| compound | symmetry | system | functional | isotropic part of the surface stress tensor (positive for tension) [N/m] |
|---|---|---|---|---|
| ReO2F3(10-4) surface | P21/c, monoclinic | terminated by O0.5F0.5 (out of ReO2F2), with Re0.5O0.5F0.5 (out of ReO2F2), half a plane of F, half a plane of F, Re0.5O1.5F1.5 (out of ReO2F2), ReO1.5F1.5 (out of ReO2F2) and F beneath | r2SCAN+rVV10 | 0.0 |
| PrMn2Si2(101) surface | I4/mmm, tetragonal | terminated by half a plane of Pr, with Mn beneath | r²SCAN | 0.3 |
| stannite Cu2HgSiTe4(110) surface | I-42m, tetragonal | terminated by half a plane of Cu, with Te beneath | r2SCAN+rVV10 | 0.2 |
| YAgSb2(102) surface | P4/nmm, tetragonal | AgSb-terminated, with Y beneath | r²SCAN | 0.3 |
| BaCo2(PO4)2(01-12) surface | R-3, rhombohedral | O-terminated, with Co beneath | r2SCAN+U | 0.9 |
| YRhGe2 | Immm | (103) surface, ending in YGe2 over 2 Ge | r²SCAN | 1.7 |
| La8CoRuRh2(10-1) surface | P2/m, monoclinic | terminated by 2 La, with 2 La and CoRuRh2 beneath | r²SCAN | 1.3 |
| Fe2B2O5 | P-1 | (10-2) surface, ending in O over O and Fe2B2O | r2SCAN+U | 0.4 |
| NpPt | Cmcm | (001) surface, ending in NpPt over NpPt | r²SCAN | 0.8 |
| KBaFeO3(010) surface | Cmce, orthorhombic | K-terminated, with O beneath | r2SCAN+U | 0.9 |
| MgZr2Ti | P4/mmm | (101) surface, ending in half a plane of Ti over Zr | r²SCAN | 1.7 |
| SrRh2Ge2 | I4/mmm | (101) surface, ending in Ge over Rh | r²SCAN | 0.3 |
| Ba6PdAg(10-10) surface | P-31c, trigonal | Ba4Ag-terminated, with Ba4Pd2 beneath | r²SCAN | 0.2 |
| NaCuZr2F11(010) surface | P-1, triclinic | terminated by half a plane of CuF2, with F beneath | r²SCAN | 0.2 |
| scheelite-type CaWO4(001) surface | - | terminated by 2 O, with CaW beneath | r²SCAN | 1.1 |
| Ca2IrO4(010) surface | Cmmm, orthorhombic | terminated by half a plane of IrO2, with O beneath | r²SCAN | 0.9 |
| trirutile-type Bi2MgO6(201) surface | - | O-terminated, with Bi, O, O and Mg beneath | r²SCAN | -0.7 |
| TiSnO4(010) surface | Cmmm, orthorhombic | O-terminated, with TiSnO2 beneath | r²SCAN | 1.0 |
| Fe3Ga4 | C2/m | (001) surface, ending in 2 Ga over Fe | r²SCAN | 2.0 |
| Ti8Al4CO3(0001) surface | P-3m1, trigonal | terminated by half a plane of O, with Ti, Al, Ti, O, Ti, Al and Ti beneath | r²SCAN | -1.3 |
| ordered Hf0.8Zr0.2N(310) surface | I4/m, tetragonal | Hf4ZrN5-terminated, with Hf4ZrN5 beneath | r²SCAN | 4.6 |
| Rh2CrSn | I4/mmm | (101) surface, ending in half a plane of Cr over Rh | r²SCAN | 1.0 |
| Y6C3S2(001) surface | C2/m, monoclinic | terminated by half a plane of S, with 3 Y beneath | r²SCAN | 0.3 |
| YNiGa | Pnma | (001) surface, ending in Y over NiGa | r²SCAN | 1.8 |